Calculated properties

Compound & Case & Functional & Remark & Change in the reaction energy on including ZPE, with the products fully separated [eV] \\
\hline
otherwise H-covered Si(001)-2×1 & reaction SiH2Cl* + H* → SiH2* + HCl(g) (elimination from an adsorbed fragment; the group's Cl leaves with the other site's H) at the two atoms of one dimer (Ge-SiH2Cl and Ge-H), 2.36 nm² cell & r2SCAN+rVV10 & the path's product lies well above the lowest & -0.08 \\